DFT results

PBEsol ΔSCF on r²SCAN+rVV10 geometries predicts that a surface Ir atom (bonded to 9 Ir, and to Si of the adsorbate; 1.2 Å below the adsorbate-free surface's top heavy atom) beside reacted SiH2Cl2 (split into ClHSi (on Ir and O), OH (with O from the slab, with no bond to the surface) and Cl (on Ir)) on Ir(111) surface with a 1/4 ML (2×2) oxygen overlayer in fcc hollow sites (adsorbed at an areal density of 0.98/nm²) (remark: its lab check passed, but had no case like this; other products may be lower) has an Ir 4f7/2 core-level binding energy relative to E$_F$ (calibrated against one experimental peak) of 60.54 eV and an E$_B$(Ir 4f7/2) − E$_B$(substrate Ir 4f7/2) of -0.27 eV.
ωB97M-V without VV10//ωB97X-D3(BJ) predicts that gaseous RuHF2 (name: difluorohydridoruthenium) has a μ$_{tot}$ of 0.55 D.
LDA gives Gd/Nb co-substituted Pca2₁ HfO$_2$ (Gd on 3.12% of cation sites, Nb on 3.12% of cation sites) (stress-free, one Hf$_{30}$GdNbO$_{64}$ SQS, homogeneous ferroelectric reversal, oxygen shifting across the cation planes via the Pbcm phase) (remark: not checked against measurements) a ΔE$_{sw}$ (switching barrier) of 157.2 meV per formula unit, a ΔE(reversed − initial), same dopant site occupancy of 0.3 meV per formula unit and a c-axis spontaneous polarization, half the polarization change on switching of 67.2 μC/cm2.
PBEsol (partly with r²SCAN force constants) + T-matrix and Boltzmann transport gives Ga-site In in alpha-Ga$_2$O$_3$ (No. 167) (neutral defects at 1e20 cm⁻³) (remark: the same calculation in r2SCAN missed its lab check) an average phonon-defect scattering rate at 1.5 THz due to force-constant changes only of 0.15 ns⁻¹, an average phonon-defect scattering rate at 2 THz due to force-constant changes only of 0.52 ns⁻¹, an average phonon-defect scattering rate at 3 THz due to force-constant changes only of 4.1 ns⁻¹, an average phonon-defect scattering rate at 4 THz due to force-constant changes only of 18 ns⁻¹, an average phonon-defect scattering rate at 6 THz due to force-constant changes only of 8.6 ns⁻¹ and an average phonon-defect scattering rate at 8 THz due to force-constant changes only of 37 ns⁻¹.
r2SCAN predicts that an O atom (bonded to 2 In, 1 Ga and 1 Zn at 1.91 to 2.25 Å) in amorphous phase of In-Ga-Zn-O with 1:3:2 cation stoichiometry (non-defective cell, melt-quench realization 5) (remark: such values missed their lab check; a learned potential made the glass) has a ¹⁷O quadrupole coupling C_Q (eQV_zz/h) of -2.81 MHz and an asymmetry η$_Q$ of the quadrupole coupling tensor of 0.77.
HSE06 on r²SCAN geometries gives a Ga atom (neighbours O at 1.81, 1.82, 1.84 and 1.89 Å; nearest metal Zn at 2.79 Å; 4.6 Å from the defect) at an O vacancy (charge +1; the missing O was bonded to 1 In, 1 Ga and 1 Zn; nearest metals Ga at 1.7 Å, In at 2.1 Å, Zn at 2.4 Å, In at 3.5 Å and In at 3.5 Å) in amorphous phase of In-Ga-Zn-O with 1:1:4 cation stoichiometry (remark: not checked against measurements; a learned potential made the glass; it may ionize in a larger cell; this method's Ga and In couplings were 30 to 70% too small in two measured radicals; the isotropic part lacks core polarization; this form is never the stable one in HSE06) an A$_{iso}$(⁶⁹Ga) of 82.0 MHz, a ⁶⁹Ga principal hyperfine coupling (smallest in magnitude) of 77.0 MHz, a gallium-69 principal hyperfine parameter A of intermediate magnitude of 77.0 MHz and a principal value of A(⁶⁹Ga) with the largest magnitude of 92.0 MHz.
LAK + Landauer transport predicts that Ta solute at the Σ9 (114)[1$\bar{1}$0] STGB in bcc Mo (substitutional at Mo site, 2.37 solute atoms/nm²) (remark: the same calculation in r2SCAN missed its lab check on pure metals' clean boundaries; may not be converged) has a solute contribution to the specific grain boundary resistance of -0.055 fΩ m², a RA of 0.904 fΩ m², a mean electron reflection probability of 51.7 % and a Landauer–Büttiker conductance per unit area of 0.5720 ×10¹⁵ S/m².
transition-state theory on HSE06-D3(BJ)//r²SCAN+rVV10 predicts that the reaction O-H* + MoO2Cl2 → O-MoO2Cl* + HCl at a full inhibitor layer of butylphosphonic acid (bound by BuPO3H2 + OH* → PC4H10O3* + H2O; 0.7 per nm²) on model SiOCH: methylated a-SiO$_2$, 2.8 Si-CH$_3$ nm⁻², 1.4 OH nm⁻² (10 Pa gas pressure, 1.45 nm² cell) (remark: not checked against measurements; an unconfirmed saddle; one patch of a glass that a learned potential made; the separated products may be too high; the slab may have a lower form; with estimated vibrations) has a log10 of the net rate per site in s⁻¹ at 250 °C, for this reaction in the absence of competing ones of -6.1, a log10 of the net rate per site in s⁻¹ at 400 °C, for this reaction in the absence of competing ones of -4.8 and a log10 of the net rate per site in s⁻¹ at 550 °C, for this reaction in the absence of competing ones of -4.0.